compound & space group & case & method & remark & result \\
\hline
RhSi (rhodium silicide) & Pnma, no. 62 & H interstitial (H$_{i}$), another low site, H next to 2 Rh and 2 Si, 1.55 Å from the nearest ideal Rh site & DFT-r2SCAN & - & shortest hydrogen-rhodium distance 1.69 angstrom; shortest hydrogen-silicon distance 1.84 angstrom \\
amorphous In-Zn-O with In:Zn = 2:1 & - & O atom (bonded to 3 In; 1.96 Å from the defect) at an O vacancy (charge +2; the missing O was bonded to 3 In; nearest metals In at 2.2 Å, In at 2.2 Å, In at 2.8 Å, In at 3.3 Å and In at 3.6 Å) & DFT-r2SCAN & such values missed their lab check; a learned potential made the glass; includes a lasting rearrangement of the glass & ¹⁷O quadrupolar coupling constant C_Q 5.77 MHz; quadrupole asymmetry parameter η 0.84 \\
gas-phase reaction PbH2 → PbH + H & - & - & CCSD(T)//PBE0-D3(BJ) & spin-orbit coupling is treated only roughly & bond-breaking enthalpy at 298 K 210.3 kJ mol⁻¹ \\
wurtzite-structure AlN with 12.5% cation-site occupancy by zirconium and 4.17% charge-compensating metal-site vacancies & - & stress-free, one quasi-random Al40Zr6N48 cell & r2SCAN+rVV10 & this method missed its lab check & high-frequency relative permittivity ε$_∞$ perpendicular to c 4.70; high-frequency relative permittivity ε$_∞$ along c 4.89 \\
Sc-substituted wurtzite GaN (16.7% of all cation sites) with neighboring c-plane cation layers filled one by one & - & stress-free, Ga40Sc8N48 cell & r2SCAN+rVV10 & - & Bader charge of Ga (average) 1.66 e; Bader charge of Sc (average) 1.87 e; Bader charge of N (average) -1.69 e \\
vacant O site near the boundary between non-crystalline HfO$_2$ and non-crystalline InGa$_3$Zn$_2$O$_8$ & - & 6.3 Å into the amorphous InGa3Zn2O8 from interface 2, at a site bonded to 3 Ga + 1 Zn & HISS & one site in one model; shallow levels aren't counted; a nearby site is lower; a lower state of another sort isn't counted; a lower structure may be missing & equilibrium charge state for E$_F$ = E$_{VBM}$ of a-InGa$_3$Zn$_2$O$_8$ 2 e; stable charge q with the Fermi energy at the amorphous InGa$_3$Zn$_2$O$_8$ conduction-band edge 0.00 e \\
O-site N in amorphous In-Ga mixed oxide ([In]:[Ga] = 1:2) & - & at an O site originally bonded to Ga at 1.89 Å, Ga at 2.10 Å, In at 2.21 Å, In at 2.24 Å, Fermi level at the conduction band minimum, against ½N2 and ½O2 & HSE06 (relaxed in HSE06) & a learned potential made the glass; not checked against measurements, and a related check on crystals missed; one site in one model & E^f (q = +1) 5.15 eV; E^f (q = 0) 4.56 eV; E^f (q = -1) 3.43 eV \\
Cl-passivated 2×1 Si(100) surface with each dimer atom capped by a single Cl & - & one impact of a neutral 50 eV Ar atom, incident at 75° from the normal, on a line that passes 1.52 Å from Cl 1.9 Å above the top and 0.90 Å from Cl 1.9 Å above the top, slab at 0 K, at the moment of the greatest force on the projectile & DFT-r2SCAN & not checked against measurements; one trajectory, not a mean & potential energy relative to the slab at rest and the projectile at infinity 6.02 eV \\
gas-phase dissociative ionization e⁻ + GeCl3(SMe) → GeCl2(SMe) + Cl⁺ + 2 e⁻ & - & - & r2SCAN-D4//ωB97X-D3(BJ) & not checked against measurements & thermochemical onset at 0 K 16.71 eV \\
In$_4$AsP$_3$ & P$\bar{4}$3m, no. 215 & Ta interstitial (Ta$_{i}$), an ordered alloy & r2SCAN+rVV10 with HSE06 band edges & a lower state may be missing; spin-orbit coupling matters here, and is left out; less sure for a partly filled d or f shell & (2+/+) charge transition level above the VBM 1.01 eV; (2+/+) charge transition level below the CBM 0.14 eV \\
LuNiAl$_4$ & Cmcm, no. 63 & r2SCAN structure, axes a < c < b & r2SCAN + spin-orbit coupling & - & v$_F$ (Fermi-surface average) 6.71 ×10⁵ m/s \\
O3≡Si• dangling bond near the SiO$_2$/Si(110) interface & - & 4.3 Å into the amorphous SiO2 from interface 2, total charge 0, reaction: Si• + HF → Si-F + H & HISS & one path at one site in one model; the released atom ends up bonded, not free; may include a change elsewhere in the stack; not checked against measurements & apparent activation energy relative to the separated neutral dangling bond and gas-phase HF 0.76 eV; reaction energy from isolated reactants to isolated products -1.12 eV \\